First-principles data

Crystal, Space group, Functional, Remark, ω_max(Γ) [1/cm]
tetragonal HfRb4Te4, I-42m, PBEsol, without LO-TO splitting, 192
tetragonal Zn4Ru, I4/m, MACE-MPA-0 (machine-learned potential), without LO-TO splitting, 164